amorphous Al–Y–Hf–O (19.5 at.% Al, 9.5 at.% Y, 9.2 at.% Hf and 61.8 at.% O) was studied in r2SCAN+rVV10 (remark: a learned potential made the glass), where its mass density equals 5.517 g cm⁻³, its modulus of elasticity equals 135.398 GPa, its average cation CN equals 5.524, its average bond length equals 2.042 angstrom and its E_form equals -3.524 eV per atom.
amorphous Si–Te–O (9.7 at.% Si, 23.7 at.% Te and 66.7 at.% O) was studied in r2SCAN+rVV10 (remark: a learned potential made the glass), where its mass density equals 4.778 g cm⁻³, its modulus of elasticity equals 50.071 GPa, its average cation CN equals 4.074, its average bond length equals 1.868 angstrom and its E_form equals -1.609 eV per atom.